DFT results

monoclinic SnBaO2 (P2_1/c, No. 14), (010) face, 10.9 Å film
functional: PBEsol
E_surf: 0.28 J m⁻²

hexagonal ZnCo (P-6m2, No. 187), (11-20) face, 6.4 Å film
functional: PBEsol
E_surf: 1.77 J m⁻²

orthorhombic Al3P2As (Imm2, No. 44), (010) face, 17.6 Å film
functional: PBEsol
E_surf: 0.99 J m⁻²

trigonal MoTaCN (P3m1, No. 156), (11-20) face, 8.8 Å film
functional: revPBE
remark: doubtful: it includes the strain energy of another functional's geometry
E_surf: 2.30 J m⁻²

tetragonal SnZrTe (P4/nmm, No. 129), (100) face, 10.3 Å film
functional: LDA (VWN)
remark: doubtful: it includes the strain energy of another functional's geometry
E_surf: 1.14 J m⁻²

orthorhombic Bi2Li2Se3S (Imm2, No. 44), (100) face, 5.6 Å film
functional: PET-OMAD-S (machine-learned potential)
E_surf: 0.16 J m⁻²

orthorhombic VZr3O8 (Immm, No. 71), (001) face, 6.8 Å film
functional: PET-OMat-S (machine-learned potential)
E_surf: 0.51 J m⁻²

CdS (P63/mmc), (11-20) surface, 15.3 Å film
functional: vdW-DF-cx
remark: doubtful: it includes the strain energy of another functional's geometry
E_surf: 0.65 J m⁻²